Simulation summary

DFT-PBE predicts that TiCo6Pb3Si3 (space group P3m1) has a density of 9.585 g/cm³, a mean distance to the nearest neighbour of 2.476 Å, a lattice constant a of 5.255 Å, a lattice constant c of 8.020 Å and a mean distance from the Pb site to its first shell of neighbours of 2.654 Å. DFT-PBEsol predicts that ScBN₂ (space group R-3m) has a density of 4.221 g/cm³, a mean distance to the nearest neighbour of 1.970 Å, a lattice constant a of 2.885 Å, a lattice constant c of 13.72 Å and a mean distance from the B site to its 6 nearest neighbours of 1.913 Å. PBE+D3(BJ) predicts that ReTa₂NbS₈ (space group P3m1) has a density of 6.755 g/cm³, a mean distance to the nearest neighbour of 2.444 Å, a lattice constant a of 3.284 Å, a lattice constant c of 23.62 Å and a mean distance from the Ta site to its 6 nearest neighbours of 2.462 Å. DFT-PBEsol predicts that CuHgO (space group Cmme) has a density of 8.836 g/cm³, a mean distance to the nearest neighbour of 1.998 Å, a lattice constant a of 5.645 Å, a lattice constant b of 8.640 Å, a lattice constant c of 4.317 Å and a mean distance from the Hg site to its 2 nearest neighbours of 2.399 Å. DFT-PBEsol predicts that AgCsP₂S₆ (space group Imm2) has a density of 2.870 g/cm³, a mean distance to the nearest neighbour of 2.236 Å, a lattice constant a of 7.368 Å, a lattice constant b of 9.113 Å, a lattice constant c of 8.530 Å and a mean distance from the Ag site to its 4 nearest neighbours of 2.641 Å. DFT-PBE predicts that ReMoO6 (space group Cmmm) has a density of 5.237 g/cm³, a mean distance to the nearest neighbour of 1.886 Å, a lattice constant a of 7.393 Å, a lattice constant b of 12.82 Å, a lattice constant c of 7.589 Å and a mean distance from the Re site to its 6 nearest neighbours of 1.884 Å. DFT-PBEsol gives AlRuBi₂O₆ (space group R-3) a density of 9.295 g/cm³, a mean distance to the nearest neighbour of 2.020 Å, a lattice constant a of 5.590 Å, a lattice constant c of 12.71 Å and a mean distance from the Al site to its 6 nearest neighbours of 1.912 Å. DFT-PBEsol predicts that Ga₄PSb₂As (space group Pm) has a density of 5.282 g/cm³, a mean distance to the nearest neighbour of 2.451 Å, a lattice constant a of 5.791 Å, a lattice constant b of 4.126 Å, a lattice constant c of 8.267 Å and a β of the conventional cell of 90.04 °. PBE+D3(BJ) predicts that CuSbCl₄ (space group P2/m) has a density of 3.665 g/cm³, a mean distance to the nearest neighbour of 2.581 Å, a lattice constant a of 5.919 Å, a lattice constant b of 3.760 Å, a lattice constant c of 6.684 Å and a β of the conventional cell of 94.90 °. DFT-PBE gives TiZrCa₂O₆ (space group Pmm2) a density of 3.805 g/cm³, a mean distance to the nearest neighbour of 2.007 Å, a lattice constant a of 3.907 Å, a lattice constant b of 7.768 Å and a mean distance from the Ca site to its 8 nearest neighbours of 2.625 Å. DFT-PBEsol gives WC-type molybdenum mononitride (space group P-6m2) a density of 9.207 g/cm³, a mean distance to the nearest neighbour of 2.168 Å, a lattice constant a of 2.846 Å, a lattice constant c of 2.827 Å and a mean distance from the Mo site to its 6 nearest neighbours of 2.168 Å. As measured, MoN (P-6m2) has a = 2.86, c = 2.804 Å (WC type). As measured, MoN (phase not stated) has a density of 9180 kg/m³. DFT (r2SCAN) gives CdHg4Se5 (space group Imm2) a density of 7.362 g/cm³, a mean distance to the nearest neighbour of 2.671 Å, a lattice constant a of 4.379 Å, a lattice constant b of 21.86 Å, a lattice constant c of 6.171 Å and a mean distance from the Se site to its 4 nearest neighbours of 2.677 Å. DFT-PBEsol predicts that L10 FePt (space group P4/mmm) (remark: not the ground state) has a density of 15.64 g/cm³, a mean distance to the nearest neighbour of 2.642 Å, a lattice constant a of 2.701 Å, a lattice constant c of 3.650 Å and a mean distance from the Fe site to its 12 nearest neighbours of 2.662 Å. Measurements on it find a = 2.72, c = 3.72 Å (tetragonal, primitive tetragonal cell, X-ray powder diffraction). Measurements on FePt (tetraferroplatinum, tetragonal, P4/mmm) find a density of 15.16 g/cm³. DFT (r2SCAN) gives Ta4CN3 (space group Pm-3m) a density of 14.96 g/cm³, a mean distance to the nearest neighbour of 2.210 Å, a lattice constant a of 4.420 Å and a mean distance from the Ta site to its 6 nearest neighbours of 2.210 Å. DFT-PBE predicts that Mn4CoPtNi2 (space group P4mm) has a density of 9.444 g/cm³, a mean distance to the nearest neighbour of 2.541 Å, a lattice constant a of 2.961 Å, a lattice constant c of 11.85 Å and a mean distance from the Mn site to its first shell of neighbours of 2.609 Å. DFT-PBEsol predicts that Sn2SeTe (space group R-3m) has a density of 6.448 g/cm³, a mean distance to the nearest neighbour of 3.024 Å, a lattice constant a of 4.331 Å, a lattice constant c of 21.12 Å and a mean distance from the Sn site to its 6 nearest neighbours of 3.059 Å. rVV10 gives InBN₂ (space group P-6m2) a density of 4.112 g/cm³, a mean distance to the nearest neighbour of 1.884 Å, a lattice constant a of 3.263 Å, a lattice constant c of 6.729 Å and a mean distance from the In site to its 3 nearest neighbours of 1.884 Å. DFT-PBEsol gives AlGe₂TaO₆ (space group P4/mmm) a density of 6.516 g/cm³, a mean distance to the nearest neighbour of 2.013 Å, a lattice constant a of 3.863 Å, a lattice constant c of 7.672 Å and a mean distance from the Al site to its 6 nearest neighbours of 1.904 Å. DFT-PBEsol gives GeP₂Te₄ (space group I-4m2) a density of 6.020 g/cm³, a mean distance to the nearest neighbour of 2.770 Å, a lattice constant a of 5.608 Å, a lattice constant c of 11.31 Å and a mean distance from the P site to its 6 nearest neighbours of 2.791 Å. DFT-PBEsol predicts that Ti₂VZrSi₄ (space group Pmmm) has a density of 4.954 g/cm³, a mean distance to the nearest neighbour of 2.602 Å, a lattice constant a of 3.592 Å, a lattice constant b of 4.290 Å, a lattice constant c of 7.620 Å and a mean distance from the V site to its 12 nearest neighbours of 2.781 Å. DFT-PBEsol gives HfSi₂C₃ (space group Cmc2₁) a density of 6.385 g/cm³, a mean distance to the nearest neighbour of 1.926 Å, a lattice constant a of 9.922 Å, a lattice constant b of 5.723 Å and a lattice constant c of 4.959 Å. DFT-PBEsol gives cadmium sulphide (space group P6₃mc) a density of 4.856 g/cm³, a mean distance to the nearest neighbour of 2.522 Å, a lattice constant a of 4.120 Å, a lattice constant c of 26.89 Å and a mean distance from the Cd site to its 4 nearest neighbours of 2.522 Å. As measured, CdS (greenockite, P63mc) has a density of 4.8 g/cm³ (specific gravity of mineral). DFT-PBEsol gives In₂O₂Te (space group I4/mmm) a density of 7.446 g/cm³, a mean distance to the nearest neighbour of 2.412 Å, a lattice constant a of 3.844 Å, a lattice constant c of 11.75 Å and a mean distance from the In site to its 4 nearest neighbours of 2.187 Å. DFT-PBE predicts that MgHgSe2 (space group R3m) has a density of 5.523 g/cm³, a mean distance to the nearest neighbour of 2.630 Å, a lattice constant a of 4.349 Å, a lattice constant c of 21.08 Å and a mean distance from the Hg site to its 4 nearest neighbours of 2.697 Å.